Relaxed structures from a DFT study of O3 adsorbed on Ir(111) precovered with 2.5 Me-amd per nm²

They can include metastable forms and reference structures, such as a clean host or a free molecule. Learned potentials proposed many of the starting structures, and made any amorphous part.

A slab (C16H36Ir150N8O3), relaxed in rev-vdW-DF2 with the first 100 atoms held:
213
Lattice="13.643 0 0 -6.8215 11.8152 0 0 0 30" pbc="T T F"
Ir 1.364 0.788 6
Ir 4.093 0.788 6
Ir 6.821 0.788 6
Ir 9.55 0.788 6
Ir 12.279 0.788 6
Ir 0 3.151 6
Ir 2.729 3.151 6
Ir 5.457 3.151 6
Ir 8.186 3.151 6
Ir 10.914 3.151 6
Ir -1.364 5.514 6
Ir 1.364 5.514 6
Ir 4.093 5.514 6
Ir 6.822 5.514 6
Ir 9.55 5.514 6
Ir -2.729 7.877 6
Ir 0 7.877 6
Ir 2.729 7.877 6
Ir 5.457 7.877 6
Ir 8.186 7.877 6
Ir -4.093 10.24 6
Ir -1.364 10.24 6
Ir 1.364 10.24 6
Ir 4.093 10.24 6
Ir 6.822 10.24 6
Ir 0 0 8.228
Ir 2.729 0 8.228
Ir 5.457 0 8.228
Ir 8.186 0 8.228
Ir 10.914 0 8.228
Ir -1.364 2.363 8.228
Ir 1.364 2.363 8.228
Ir 4.093 2.363 8.228
Ir 6.822 2.363 8.228
Ir 9.55 2.363 8.228
Ir -2.729 4.726 8.228
Ir 0 4.726 8.228
Ir 2.729 4.726 8.228
Ir 5.457 4.726 8.228
Ir 8.186 4.726 8.228
Ir -4.093 7.089 8.228
Ir -1.364 7.089 8.228
Ir 1.364 7.089 8.228
Ir 4.093 7.089 8.228
Ir 6.821 7.089 8.228
Ir -5.457 9.452 8.228
Ir -2.729 9.452 8.228
Ir 0 9.452 8.228
Ir 2.729 9.452 8.228
Ir 5.457 9.452 8.228
Ir 0 1.575 10.456
Ir 2.729 1.575 10.456
Ir 5.457 1.575 10.456
Ir 8.186 1.575 10.456
Ir 10.914 1.575 10.456
Ir -1.364 3.938 10.456
Ir 1.364 3.938 10.456
Ir 4.093 3.938 10.456
Ir 6.822 3.938 10.456
Ir 9.55 3.938 10.456
Ir -2.729 6.301 10.456
Ir 0 6.301 10.456
Ir 2.729 6.301 10.456
Ir 5.457 6.301 10.456
Ir 8.186 6.301 10.456
Ir -4.093 8.665 10.456
Ir -1.364 8.665 10.456
Ir 1.364 8.665 10.456
Ir 4.093 8.665 10.456
Ir 6.821 8.665 10.456
Ir -5.457 11.027 10.456
Ir -2.729 11.027 10.456
Ir 0 11.027 10.456
Ir 2.729 11.027 10.456
Ir 5.457 11.027 10.456
Ir 1.364 0.788 12.684
Ir 4.093 0.788 12.684
Ir 6.821 0.788 12.684
Ir 9.55 0.788 12.684
Ir 12.279 0.788 12.684
Ir 0 3.151 12.684
Ir 2.729 3.151 12.684
Ir 5.457 3.151 12.684
Ir 8.186 3.151 12.684
Ir 10.914 3.151 12.684
Ir -1.364 5.514 12.684
Ir 1.364 5.514 12.684
Ir 4.093 5.514 12.684
Ir 6.822 5.514 12.684
Ir 9.55 5.514 12.684
Ir -2.729 7.877 12.684
Ir 0 7.877 12.684
Ir 2.729 7.877 12.684
Ir 5.457 7.877 12.684
Ir 8.186 7.877 12.684
Ir -4.093 10.24 12.684
Ir -1.364 10.24 12.684
Ir 1.364 10.24 12.684
Ir 4.093 10.24 12.684
Ir 6.822 10.24 12.684
Ir 5.454 0.017 14.912
Ir 8.187 0.001 14.884
Ir 10.915 0.001 14.882
Ir -1.364 2.363 14.882
Ir 1.367 2.36 14.885
Ir 4.093 2.358 14.911
Ir 6.807 2.352 14.917
Ir 9.547 2.389 14.92
Ir 2.739 4.715 14.915
Ir 5.443 4.713 14.911
Ir 8.184 4.73 14.91
Ir 10.896 4.721 14.918
Ir 0.003 4.752 14.917
Ir -1.349 7.081 14.917
Ir 1.362 7.088 14.909
Ir 4.092 7.089 14.878
Ir 6.841 7.077 14.911
Ir 9.533 7.098 14.95
Ir -5.452 9.448 14.923
Ir -2.74 9.439 14.911
Ir 0.018 9.443 14.911
Ir 2.715 9.44 14.916
Ir 5.461 9.45 14.884
Ir -6.807 11.802 14.915
Ir -4.106 11.801 14.913
Ir 6.822 3.93 17.043
Ir 2.76 6.295 17.047
Ir -0.011 1.59 17.064
Ir 2.691 1.565 17.061
Ir 8.196 1.559 17.068
Ir 10.925 1.556 17.066
Ir -1.352 3.915 17.06
Ir 1.352 3.916 17.066
Ir -2.708 6.305 17.052
Ir 5.436 6.311 17.055
Ir -1.365 8.693 17.053
Ir 4.111 8.658 17.069
Ir 6.77 8.658 17.061
Ir -2.702 11.047 17.055
Ir 0.013 11.031 17.059
Ir 2.74 11.046 17.066
Ir 5.434 11.018 17.066
Ir 5.466 1.582 17.21
Ir 4.093 3.932 17.188
Ir 9.556 3.94 17.196
Ir -0.002 6.306 17.201
Ir 8.179 6.289 17.195
Ir -4.071 8.695 17.191
Ir 1.361 8.665 17.203
Ir -5.458 11.021 17.195
N 4.143 3.767 19.227
N 9.421 4.106 19.243
N 8.083 6.027 19.228
N 0.1 6.475 19.245
N 1.363 8.446 19.243
N -4.014 8.929 19.234
N -5.362 10.841 19.244
N 5.349 1.761 19.253
H 3.392 5.713 19.422
H -3.069 7.077 19.435
H 7.154 7.894 19.448
H 6.771 0.241 19.455
H -0.116 0.38 19.467
H 10.961 2.715 19.5
H -1.438 5.078 19.451
H 2.16 10.369 19.463
C 4.648 2.716 19.883
C 8.609 4.972 19.867
C 0.844 7.391 19.884
C -4.572 9.965 19.876
C 0.743 0.017 20.048
C 10.079 3.076 20.047
C 3.417 4.776 20.001
C -0.6 5.47 20.046
C 7.233 6.942 19.993
C -3.161 8.02 19.995
C 2.108 9.43 20.033
C 5.988 0.72 20.06
H 6.207 6.549 20.117
H -2.139 8.43 20.118
H 9.417 2.204 20.208
H 2.369 4.457 20.162
H 3.141 9.095 20.228
H 1.38 0.892 20.276
H 0.053 4.612 20.291
H -1.553 11.745 20.349
H 6.464 1.135 20.963
H 10.411 3.468 21.021
H 3.908 5.003 20.959
H -1.008 5.897 20.976
H 7.649 7.15 20.992
H -3.587 7.787 20.985
H 1.609 9.639 20.993
H -6.464 11.395 20.982
C 8.256 4.74 21.318
C -4.277 10.163 21.347
C 4.382 2.603 21.368
C 1.139 7.225 21.358
H 3.339 2.878 21.579
H 8.29 3.672 21.559
H 7.248 5.106 21.55
H 2.183 7.494 21.569
H -3.248 9.863 21.576
H -4.39 11.213 21.633
H 4.54 1.585 21.733
H 0.997 6.189 21.678
O 4.55 7.616 21.721
H 5.016 3.292 21.948
H 8.956 5.257 21.998
H 0.49 7.864 21.98
H -4.952 9.565 21.982
O 5.384 5.753 22.663
O 5.218 7.072 22.728

A slab (C16H36Ir150N8O3, net moment 0.7 μB), relaxed in rev-vdW-DF2 with the first 100 atoms held:
213
Lattice="13.643 0 0 -6.8215 11.8152 0 0 0 30" pbc="T T F"
Ir 1.364 0.788 6
Ir 4.093 0.788 6
Ir 6.821 0.788 6
Ir 9.55 0.788 6
Ir 12.279 0.788 6
Ir 0 3.151 6
Ir 2.729 3.151 6
Ir 5.457 3.151 6
Ir 8.186 3.151 6
Ir 10.914 3.151 6
Ir -1.364 5.514 6
Ir 1.364 5.514 6
Ir 4.093 5.514 6
Ir 6.822 5.514 6
Ir 9.55 5.514 6
Ir -2.729 7.877 6
Ir 0 7.877 6
Ir 2.729 7.877 6
Ir 5.457 7.877 6
Ir 8.186 7.877 6
Ir -4.093 10.24 6
Ir -1.364 10.24 6
Ir 1.364 10.24 6
Ir 4.093 10.24 6
Ir 6.822 10.24 6
Ir 0 0 8.228
Ir 2.729 0 8.228
Ir 5.457 0 8.228
Ir 8.186 0 8.228
Ir 10.914 0 8.228
Ir -1.364 2.363 8.228
Ir 1.364 2.363 8.228
Ir 4.093 2.363 8.228
Ir 6.822 2.363 8.228
Ir 9.55 2.363 8.228
Ir -2.729 4.726 8.228
Ir 0 4.726 8.228
Ir 2.729 4.726 8.228
Ir 5.457 4.726 8.228
Ir 8.186 4.726 8.228
Ir -4.093 7.089 8.228
Ir -1.364 7.089 8.228
Ir 1.364 7.089 8.228
Ir 4.093 7.089 8.228
Ir 6.821 7.089 8.228
Ir -5.457 9.452 8.228
Ir -2.729 9.452 8.228
Ir 0 9.452 8.228
Ir 2.729 9.452 8.228
Ir 5.457 9.452 8.228
Ir 0 1.575 10.456
Ir 2.729 1.575 10.456
Ir 5.457 1.575 10.456
Ir 8.186 1.575 10.456
Ir 10.914 1.575 10.456
Ir -1.364 3.938 10.456
Ir 1.364 3.938 10.456
Ir 4.093 3.938 10.456
Ir 6.822 3.938 10.456
Ir 9.55 3.938 10.456
Ir -2.729 6.301 10.456
Ir 0 6.301 10.456
Ir 2.729 6.301 10.456
Ir 5.457 6.301 10.456
Ir 8.186 6.301 10.456
Ir -4.093 8.665 10.456
Ir -1.364 8.665 10.456
Ir 1.364 8.665 10.456
Ir 4.093 8.665 10.456
Ir 6.821 8.665 10.456
Ir -5.457 11.027 10.456
Ir -2.729 11.027 10.456
Ir 0 11.027 10.456
Ir 2.729 11.027 10.456
Ir 5.457 11.027 10.456
Ir 1.364 0.788 12.684
Ir 4.093 0.788 12.684
Ir 6.821 0.788 12.684
Ir 9.55 0.788 12.684
Ir 12.279 0.788 12.684
Ir 0 3.151 12.684
Ir 2.729 3.151 12.684
Ir 5.457 3.151 12.684
Ir 8.186 3.151 12.684
Ir 10.914 3.151 12.684
Ir -1.364 5.514 12.684
Ir 1.364 5.514 12.684
Ir 4.093 5.514 12.684
Ir 6.822 5.514 12.684
Ir 9.55 5.514 12.684
Ir -2.729 7.877 12.684
Ir 0 7.877 12.684
Ir 2.729 7.877 12.684
Ir 5.457 7.877 12.684
Ir 8.186 7.877 12.684
Ir -4.093 10.24 12.684
Ir -1.364 10.24 12.684
Ir 1.364 10.24 12.684
Ir 4.093 10.24 12.684
Ir 6.822 10.24 12.684
Ir 5.454 0.017 14.912
Ir 8.187 0 14.884
Ir 10.915 0.001 14.882
Ir -1.364 2.363 14.882
Ir 1.367 2.36 14.885
Ir 4.093 2.358 14.911
Ir 6.807 2.351 14.917
Ir 9.547 2.389 14.92
Ir 2.738 4.715 14.915
Ir 5.443 4.713 14.911
Ir 8.184 4.73 14.91
Ir 10.896 4.721 14.918
Ir 0.002 4.752 14.917
Ir -1.349 7.081 14.917
Ir 1.362 7.088 14.909
Ir 4.092 7.089 14.878
Ir 6.841 7.077 14.911
Ir 9.533 7.098 14.95
Ir -5.452 9.448 14.923
Ir -2.74 9.439 14.911
Ir 0.018 9.443 14.912
Ir 2.715 9.44 14.916
Ir 5.461 9.45 14.885
Ir -6.807 11.802 14.915
Ir -4.106 11.801 14.913
Ir 6.822 3.93 17.043
Ir 2.76 6.295 17.048
Ir -0.011 1.59 17.064
Ir 2.691 1.565 17.061
Ir 8.196 1.559 17.068
Ir 10.925 1.556 17.066
Ir -1.352 3.915 17.06
Ir 1.352 3.915 17.066
Ir -2.708 6.305 17.052
Ir 5.436 6.311 17.055
Ir -1.366 8.693 17.053
Ir 4.111 8.658 17.069
Ir 6.77 8.658 17.061
Ir -2.703 11.047 17.055
Ir 0.013 11.031 17.059
Ir 2.74 11.046 17.066
Ir 5.434 11.018 17.066
Ir 5.466 1.582 17.21
Ir 4.093 3.931 17.187
Ir 9.556 3.94 17.197
Ir -0.002 6.306 17.201
Ir 8.179 6.289 17.195
Ir -4.072 8.695 17.191
Ir 1.361 8.665 17.204
Ir -5.458 11.02 17.195
N 4.138 3.766 19.224
N 9.421 4.108 19.243
N 8.082 6.027 19.227
N 0.1 6.475 19.245
N 1.365 8.445 19.242
N -4.016 8.928 19.234
N -5.364 10.839 19.244
N 5.347 1.762 19.253
H -1.439 5.078 19.45
H 3.37 5.707 19.416
H -3.07 7.076 19.434
H 7.15 7.895 19.444
H 6.765 0.237 19.453
H -0.117 0.38 19.466
H 10.959 2.714 19.499
H 2.178 10.362 19.459
C 4.646 2.717 19.882
C 8.61 4.975 19.867
C 0.844 7.392 19.885
C -4.575 9.963 19.876
C 0.739 0.014 20.049
C 10.079 3.078 20.047
C 3.405 4.771 19.997
C -0.603 5.472 20.046
C 7.229 6.943 19.991
C -3.163 8.018 19.995
C 2.113 9.427 20.034
C 5.988 0.721 20.06
H 6.204 6.549 20.115
H -2.142 8.429 20.12
H 9.415 2.208 20.212
H 2.36 4.442 20.162
H 3.141 9.081 20.24
H 1.377 0.888 20.283
H 0.05 4.616 20.297
H -1.555 11.752 20.358
H 6.471 1.14 20.958
H 10.415 3.472 21.02
H 3.898 5.005 20.951
H -1.015 5.902 20.973
H 7.644 7.153 20.989
H -3.591 7.784 20.984
H 1.608 9.644 20.988
H -6.472 11.39 20.979
C 8.262 4.747 21.32
C -4.285 10.157 21.348
C 4.379 2.61 21.367
C 1.136 7.228 21.359
H 3.327 2.854 21.57
H 8.291 3.678 21.561
H 7.258 5.118 21.559
H 2.183 7.488 21.57
H -3.256 9.857 21.581
H -4.399 11.206 21.637
H 4.568 1.602 21.744
H 0.984 6.195 21.683
O 4.518 7.582 21.696
H 4.987 3.326 21.941
H 8.97 5.259 21.994
H 0.492 7.877 21.977
H -4.962 9.557 21.979
O 5.372 5.711 22.622
O 5.153 7.026 22.724

A slab (C16H36Ir150N8O3), relaxed in rev-vdW-DF2 with the first 100 atoms held:
213
Lattice="13.643 0 0 -6.8215 11.8152 0 0 0 32.5" pbc="T T F"
Ir 1.364 0.788 6
Ir 4.093 0.788 6
Ir 6.821 0.788 6
Ir 9.55 0.788 6
Ir 12.279 0.788 6
Ir 0 3.151 6
Ir 2.729 3.151 6
Ir 5.457 3.151 6
Ir 8.186 3.151 6
Ir 10.914 3.151 6
Ir -1.364 5.514 6
Ir 1.364 5.514 6
Ir 4.093 5.514 6
Ir 6.822 5.514 6
Ir 9.55 5.514 6
Ir -2.729 7.877 6
Ir 0 7.877 6
Ir 2.729 7.877 6
Ir 5.457 7.877 6
Ir 8.186 7.877 6
Ir -4.093 10.24 6
Ir -1.364 10.24 6
Ir 1.364 10.24 6
Ir 4.093 10.24 6
Ir 6.822 10.24 6
Ir 0 0 8.228
Ir 2.729 0 8.228
Ir 5.457 0 8.228
Ir 8.186 0 8.228
Ir 10.914 0 8.228
Ir -1.364 2.363 8.228
Ir 1.364 2.363 8.228
Ir 4.093 2.363 8.228
Ir 6.822 2.363 8.228
Ir 9.55 2.363 8.228
Ir -2.729 4.726 8.228
Ir 0 4.726 8.228
Ir 2.729 4.726 8.228
Ir 5.457 4.726 8.228
Ir 8.186 4.726 8.228
Ir -4.093 7.089 8.228
Ir -1.364 7.089 8.228
Ir 1.364 7.089 8.228
Ir 4.093 7.089 8.228
Ir 6.821 7.089 8.228
Ir -5.457 9.452 8.228
Ir -2.729 9.452 8.228
Ir 0 9.452 8.228
Ir 2.729 9.452 8.228
Ir 5.457 9.452 8.228
Ir 0 1.575 10.456
Ir 2.729 1.575 10.456
Ir 5.457 1.575 10.456
Ir 8.186 1.575 10.456
Ir 10.914 1.575 10.456
Ir -1.364 3.938 10.456
Ir 1.364 3.938 10.456
Ir 4.093 3.938 10.456
Ir 6.822 3.938 10.456
Ir 9.55 3.938 10.456
Ir -2.729 6.301 10.456
Ir 0 6.301 10.456
Ir 2.729 6.301 10.456
Ir 5.457 6.301 10.456
Ir 8.186 6.301 10.456
Ir -4.093 8.665 10.456
Ir -1.364 8.665 10.456
Ir 1.364 8.665 10.456
Ir 4.093 8.665 10.456
Ir 6.821 8.665 10.456
Ir -5.457 11.027 10.456
Ir -2.729 11.027 10.456
Ir 0 11.027 10.456
Ir 2.729 11.027 10.456
Ir 5.457 11.027 10.456
Ir 1.364 0.788 12.684
Ir 4.093 0.788 12.684
Ir 6.821 0.788 12.684
Ir 9.55 0.788 12.684
Ir 12.279 0.788 12.684
Ir 0 3.151 12.684
Ir 2.729 3.151 12.684
Ir 5.457 3.151 12.684
Ir 8.186 3.151 12.684
Ir 10.914 3.151 12.684
Ir -1.364 5.514 12.684
Ir 1.364 5.514 12.684
Ir 4.093 5.514 12.684
Ir 6.822 5.514 12.684
Ir 9.55 5.514 12.684
Ir -2.729 7.877 12.684
Ir 0 7.877 12.684
Ir 2.729 7.877 12.684
Ir 5.457 7.877 12.684
Ir 8.186 7.877 12.684
Ir -4.093 10.24 12.684
Ir -1.364 10.24 12.684
Ir 1.364 10.24 12.684
Ir 4.093 10.24 12.684
Ir 6.822 10.24 12.684
Ir 5.454 0.016 14.909
Ir 8.187 0 14.883
Ir 10.915 0.001 14.883
Ir -1.364 2.363 14.881
Ir 1.367 2.361 14.886
Ir 4.094 2.358 14.911
Ir 6.806 2.352 14.916
Ir 9.548 2.388 14.92
Ir 0.003 4.75 14.918
Ir 2.74 4.714 14.919
Ir 5.443 4.713 14.912
Ir 8.184 4.729 14.91
Ir 10.896 4.721 14.919
Ir -1.35 7.081 14.917
Ir 1.362 7.086 14.908
Ir 4.091 7.089 14.878
Ir 6.842 7.078 14.912
Ir -5.452 9.447 14.923
Ir -2.741 9.439 14.911
Ir 0.018 9.443 14.911
Ir 2.715 9.44 14.917
Ir 5.461 9.45 14.885
Ir -6.806 11.801 14.916
Ir -4.106 11.802 14.912
Ir 9.532 7.096 14.951
Ir 6.821 3.929 17.042
Ir 2.759 6.298 17.048
Ir -0.011 1.59 17.063
Ir 2.693 1.568 17.061
Ir 8.196 1.559 17.066
Ir 10.925 1.557 17.065
Ir -1.353 3.914 17.06
Ir 1.355 3.917 17.07
Ir -2.709 6.304 17.052
Ir 5.436 6.314 17.055
Ir -1.366 8.692 17.051
Ir 4.108 8.659 17.071
Ir 6.77 8.661 17.061
Ir -2.703 11.047 17.052
Ir 0.013 11.032 17.056
Ir 2.741 11.046 17.065
Ir 5.436 11.019 17.068
Ir 5.467 1.582 17.209
Ir 4.094 3.936 17.203
Ir 9.556 3.939 17.2
Ir -0.003 6.306 17.199
Ir 8.177 6.289 17.199
Ir -4.072 8.695 17.191
Ir 1.36 8.666 17.203
Ir -5.455 11.023 17.196
N 4.188 3.769 19.249
N 9.404 4.091 19.248
N 8.073 6.015 19.235
N 0.097 6.47 19.246
N 1.331 8.459 19.248
N -4.017 8.924 19.236
N -5.333 10.857 19.246
N 5.339 1.732 19.252
H -3.093 7.059 19.43
H 6.747 0.203 19.464
H -0.045 0.443 19.485
H 10.952 2.713 19.523
H -1.427 5.057 19.461
H 3.568 5.754 19.477
H 7.178 7.892 19.475
H 2.061 10.408 19.464
C 4.655 2.69 19.893
C 8.58 4.948 19.87
C 0.82 7.399 19.887
C -4.552 9.973 19.876
C 0.824 0.074 20.045
C 5.932 0.656 20.047
C 10.046 3.047 20.048
C 3.537 4.812 20.045
C -0.576 5.443 20.042
C 7.221 6.927 20
C -3.179 7.999 19.997
C 2.03 9.472 20.041
H 6.185 6.545 20.071
H -2.154 8.397 20.131
H 1.493 0.938 20.225
H 9.389 2.164 20.16
H 0.091 4.584 20.249
H 2.472 4.566 20.218
H 3.078 9.178 20.239
H -1.624 11.671 20.257
H 6.354 1.03 20.993
H 10.338 3.416 21.043
H 4.04 4.971 21.011
H -0.962 5.844 20.992
H 7.611 7.099 21.016
H -3.615 7.761 20.981
H 1.516 9.674 20.994
H -6.357 11.492 21.007
C 8.19 4.689 21.309
C -4.245 10.176 21.345
C 4.373 2.543 21.373
C 1.085 7.234 21.369
H 8.227 3.619 21.539
H 7.171 5.031 21.523
H 3.389 2.96 21.616
H 2.065 7.645 21.637
H -3.246 9.8 21.59
H -4.275 11.239 21.607
H 4.37 1.489 21.669
H 1.082 6.178 21.654
H 5.11 3.075 21.999
H 8.859 5.202 22.02
H 0.327 7.75 21.982
H -4.969 9.651 21.989
O 5.287 5.205 23.46
O 5.458 4.802 24.708
O 6.29 3.815 24.891

A slab (C16H36Ir150N8O3), relaxed in rev-vdW-DF2 with the first 100 atoms held:
213
Lattice="13.643 0 0 -6.8215 11.8152 0 0 0 32.5" pbc="T T F"
Ir 1.364 0.788 6
Ir 4.093 0.788 6
Ir 6.821 0.788 6
Ir 9.55 0.788 6
Ir 12.279 0.788 6
Ir 0 3.151 6
Ir 2.729 3.151 6
Ir 5.457 3.151 6
Ir 8.186 3.151 6
Ir 10.914 3.151 6
Ir -1.364 5.514 6
Ir 1.364 5.514 6
Ir 4.093 5.514 6
Ir 6.822 5.514 6
Ir 9.55 5.514 6
Ir -2.729 7.877 6
Ir 0 7.877 6
Ir 2.729 7.877 6
Ir 5.457 7.877 6
Ir 8.186 7.877 6
Ir -4.093 10.24 6
Ir -1.364 10.24 6
Ir 1.364 10.24 6
Ir 4.093 10.24 6
Ir 6.822 10.24 6
Ir 0 0 8.228
Ir 2.729 0 8.228
Ir 5.457 0 8.228
Ir 8.186 0 8.228
Ir 10.914 0 8.228
Ir -1.364 2.363 8.228
Ir 1.364 2.363 8.228
Ir 4.093 2.363 8.228
Ir 6.822 2.363 8.228
Ir 9.55 2.363 8.228
Ir -2.729 4.726 8.228
Ir 0 4.726 8.228
Ir 2.729 4.726 8.228
Ir 5.457 4.726 8.228
Ir 8.186 4.726 8.228
Ir -4.093 7.089 8.228
Ir -1.364 7.089 8.228
Ir 1.364 7.089 8.228
Ir 4.093 7.089 8.228
Ir 6.821 7.089 8.228
Ir -5.457 9.452 8.228
Ir -2.729 9.452 8.228
Ir 0 9.452 8.228
Ir 2.729 9.452 8.228
Ir 5.457 9.452 8.228
Ir 0 1.575 10.456
Ir 2.729 1.575 10.456
Ir 5.457 1.575 10.456
Ir 8.186 1.575 10.456
Ir 10.914 1.575 10.456
Ir -1.364 3.938 10.456
Ir 1.364 3.938 10.456
Ir 4.093 3.938 10.456
Ir 6.822 3.938 10.456
Ir 9.55 3.938 10.456
Ir -2.729 6.301 10.456
Ir 0 6.301 10.456
Ir 2.729 6.301 10.456
Ir 5.457 6.301 10.456
Ir 8.186 6.301 10.456
Ir -4.093 8.665 10.456
Ir -1.364 8.665 10.456
Ir 1.364 8.665 10.456
Ir 4.093 8.665 10.456
Ir 6.821 8.665 10.456
Ir -5.457 11.027 10.456
Ir -2.729 11.027 10.456
Ir 0 11.027 10.456
Ir 2.729 11.027 10.456
Ir 5.457 11.027 10.456
Ir 1.364 0.788 12.684
Ir 4.093 0.788 12.684
Ir 6.821 0.788 12.684
Ir 9.55 0.788 12.684
Ir 12.279 0.788 12.684
Ir 0 3.151 12.684
Ir 2.729 3.151 12.684
Ir 5.457 3.151 12.684
Ir 8.186 3.151 12.684
Ir 10.914 3.151 12.684
Ir -1.364 5.514 12.684
Ir 1.364 5.514 12.684
Ir 4.093 5.514 12.684
Ir 6.822 5.514 12.684
Ir 9.55 5.514 12.684
Ir -2.729 7.877 12.684
Ir 0 7.877 12.684
Ir 2.729 7.877 12.684
Ir 5.457 7.877 12.684
Ir 8.186 7.877 12.684
Ir -4.093 10.24 12.684
Ir -1.364 10.24 12.684
Ir 1.364 10.24 12.684
Ir 4.093 10.24 12.684
Ir 6.822 10.24 12.684
Ir 2.728 0.022 14.916
Ir 5.459 0.007 14.883
Ir 8.192 0.02 14.921
Ir -1.364 2.362 14.877
Ir 1.371 2.363 14.91
Ir 6.838 2.358 14.913
Ir 9.547 2.359 14.907
Ir 0.016 4.716 14.921
Ir 5.443 4.714 14.905
Ir 8.203 4.718 14.909
Ir 10.899 4.714 14.916
Ir -4.091 7.09 14.883
Ir -1.357 7.083 14.885
Ir 1.383 7.071 14.918
Ir 4.08 7.075 14.906
Ir 6.82 7.106 14.901
Ir 0.004 9.448 14.883
Ir 2.731 9.449 14.885
Ir 5.46 9.447 14.908
Ir 8.171 9.443 14.917
Ir -2.73 9.455 14.884
Ir 4.105 11.802 14.92
Ir 6.81 11.799 14.907
Ir 4.074 2.379 14.954
Ir 2.713 4.713 14.968
Ir -0.041 1.554 17.044
Ir 6.82 3.965 17.045
Ir 5.493 6.325 17.041
Ir 8.199 6.313 17.05
Ir 5.464 1.55 17.054
Ir 10.935 1.57 17.051
Ir -1.382 3.927 17.059
Ir -2.716 6.32 17.065
Ir -0.026 6.317 17.063
Ir -4.068 8.665 17.07
Ir -1.368 8.663 17.084
Ir 1.349 8.68 17.064
Ir 4.06 8.664 17.056
Ir -5.43 11.032 17.055
Ir -2.713 11.009 17.061
Ir -0.01 11.007 17.066
Ir 2.722 11.005 17.069
Ir 2.727 1.569 17.189
Ir 8.175 1.578 17.2
Ir 1.313 3.904 17.195
Ir 9.54 3.94 17.21
Ir 4.142 3.984 17.191
Ir 2.74 6.315 17.196
Ir 6.834 8.678 17.194
Ir 5.456 11.019 17.203
N 2.502 1.634 19.222
N 8.281 1.718 19.248
N 1.238 3.605 19.23
N 4.232 4.259 19.233
N 2.963 6.229 19.243
N 6.692 8.785 19.233
N 9.419 3.77 19.257
N 5.613 10.861 19.251
H 6.911 0.143 19.435
H 5.141 2.386 19.435
H 10.078 5.753 19.445
H 8.033 7.196 19.418
H 3.946 0.132 19.466
H 11.897 1.058 19.453
H 0.355 5.487 19.474
H 1.547 7.753 19.485
C 1.72 2.518 19.85
C 8.925 2.699 19.893
C 3.736 5.33 19.866
C 6.081 9.778 19.888
C 3.077 0.537 20.006
C 7.675 0.648 20.044
C 5.06 3.328 19.998
C 0.426 4.532 20.013
C 2.405 7.331 20.028
C 7.216 7.652 19.996
C 11.879 0.136 20.053
H 6.09 3.717 20.128
H -0.607 4.154 20.132
C 9.953 4.862 20.075
H 6.437 6.877 20.133
H -4.456 11.517 20.137
H 3.14 8.149 20.159
H 1.596 11.693 20.326
H 4.003 11.753 20.324
H 10.947 4.616 20.49
H 9.273 5.124 20.902
H 12.466 0.314 20.969
H 3.427 0.867 20.994
H 7.183 1.031 20.951
H 4.625 3.096 20.984
H 0.859 4.726 21.008
H 2.046 6.996 21.014
H 7.64 7.958 20.961
O -3.961 9.185 21.13
C 1.341 2.264 21.294
C 4.086 5.545 21.325
C 9.11 2.592 21.392
O -2.693 9.39 21.432
C 5.899 9.662 21.386
H 1.375 1.194 21.523
H 0.325 2.623 21.495
H 5.087 5.16 21.547
H 4.073 6.609 21.581
H 9.18 1.544 21.704
H 10.026 3.101 21.711
H 5.754 8.615 21.676
H 5.025 10.225 21.727
H 8.268 3.048 21.94
H 6.789 10.032 21.923
H 2.021 2.774 21.996
H 3.375 5.032 21.995
O -2.422 10.49 22.097
